* Mo(110) slab with a p(2×1) array of O adatoms in threefold-coordinated hollows (½ monolayer), C atom (bonded to 3 H and Al, and to Mo of the surface) of intact adsorbed AlMe3, adsorbed at a surface density of 0.89 × 10¹⁴ per cm²: r²SCAN+rVV10 (remark: at best metastable, as a reacted form is lower) shortest bond length C-H 1.09 Å, longest bond length C-H 1.12 Å, bond length C-Al 2.17 Å, bond length C-Mo (to the surface) 2.33 Å, height above the adsorbate-free surface's top heavy atom 1.3 Å